Calculated properties

Compound & Symmetry & Case & Method & Remark & Result \\
\hline
RuNi3Ge4 & Pm & - & SevenNet-0 (machine-learned potential) & doubtful: it relaxed to a cell whose proportions differ from the given one's by over 8% & average volume per atom 14.1 Å3/atom \\
PbGeNAs & P3m1 & on the lattice of PbTiNAs & DFT-LDA & - & density of states within about 0.2 eV of the Fermi energy 0.297 states/eV per atom; average v_F 9.772 10⁵ m/s \\
CoMnSb & I-4m2 & - & SCAN & not the ground state; doubtful: it includes the strain energy of another functional's geometry & enthalpy of formation -0.15 eV per atom \\
B2NAs & P-4m2 & +1% biaxial strain in the (110) plane & MACE-MPA-0+D3(BJ) (machine-learned potential) & doubtful: it relaxed to a cell whose proportions differ from the given one's by over 8%; without LO-TO splitting & highest Γ-point phonon frequency 779 cm^-1 \\
TiZrS4 & P-3m1 & on the lattice of HfZrS4 & r²SCAN+D3(BJ) & - & theoretical minimum direct energy gap 0.598 eV \\
Y2InGaO6 & P-6m2 & - & PBE0@PBE & - & theoretical bandgap energy 4.64 eV \\
Hf2ZrSiO8 & I-4m2 & - & DFT (PBE) & - & average volume per atom 12.3 Å3/atom \\
SnSiO4 & Cmmm & +0.75% biaxial strain in the (001) plane & SevenNet-0+D3(BJ) (machine-learned potential) & - & energy difference ΔE with respect to the unstrained lattice 1.421 meV atom⁻¹; half-trace of the in-plane stress tensor (compression negative) 2.987 GPa \\
MoVW2Se8 & P2/m & - & rev-vdW-DF2 & - & enthalpy of formation -0.45 eV per atom \\
SrPbTi2O6 & I-42m & +2% uniaxial strain along [001] & DFT (PBE) & - & average volume per atom 12.4 Å3/atom \\
Sr2ZrHfO6 & I4/m & - & DFT (PBE) & - & lattice parameter a 5.797 Å; c-axis length 8.364 Å; density ρ 6.391 g/cc; average nearest-neighbor distance 2.197 Å \\
Pd8In3Sb & P-6m2 & - & MACE-MPA-0 (machine-learned potential) & - & bulk modulus 121 GPa \\
NbSSe & - & two-dimensional structure, -3% biaxial strain in its plane & AM05 & - & density of states within about 0.2 eV of the Fermi energy 0.886 states/eV per atom; energy difference ΔE with respect to the unstrained lattice 26.84 meV atom⁻¹; mean in-plane stress (σ_xx + σ_yy)/2 (negative in compression) -4.655 N/m \\
Cs2Cu2Cl3Br3 & Cm & - & DFT (PBEsol) & doubtful & net magnetic moment μ 0.01 μB/atom \\
ScZnInO4 & R3m & -2.4% uniaxial strain along [11-20], other dimensions held & SevenNet-l3i5+D3(BJ) (machine-learned potential) & - & energy difference ΔE with respect to the unstrained lattice 5.427 meV atom⁻¹; σ (uniaxial, tension positive) -5.742 GPa \\
SnCdSSe & Pm & +3% biaxial strain in the (001) plane & rev-vdW-DF2 & - & lattice parameter a 4.262 Å; b lattice parameter 4.236 Å; c-axis length 11.21 Å; density ρ 5.616 g/cc; average nearest-neighbor distance 2.683 Å; shortest S–neighbor distance in the first coordination shell 2.630 Å \\
CoNi7Si3Ge & Pm & - & DFT (PBEsol) & - & enthalpy of formation -0.56 eV per atom \\
Sn2CSi & R3m & +0.5% biaxial strain in the (0001) plane & DFT (PBE) & - & lattice parameter a 3.940 Å; c-axis length 19.67 Å; density ρ 5.228 g/cc; average nearest-neighbor distance 2.176 Å; shortest Si–neighbor distance in the first coordination shell 1.897 Å; distance from silicon to the furthest atom in its first coordination sphere 1.897 Å \\
Cu2InGaO4 & P-3m1 & - & DFT (PBEsol) & - & theoretical minimum direct energy gap 0.981 eV \\
Mg5Se4Te & I-4m2 & - & mBJ & - & directionally averaged hole effective mass (harmonic mean) 0.826 m0 \\
WTiSTe3 & P-3m1 & - & rev-vdW-DF2 & - & average volume per atom 24.3 Å3/atom \\
FeCoPtMn & Pmmm & - & BLYP & not the ground state & net magnetic moment μ 1.06 μB/atom \\
chalcopyrite copper indium sulfide & - & +1.5% uniaxial strain along [110] & CHGNet 0.3.0 (machine-learned potential) & - & energy difference ΔE with respect to the unstrained lattice 0.369 meV atom⁻¹; σ (uniaxial, tension positive) 0.345 GPa \\
AlInN2 & Cm & +0.75% biaxial strain in the (001) plane & DFT (PBEsol) & doubtful & static dielectric constant 11.1 \\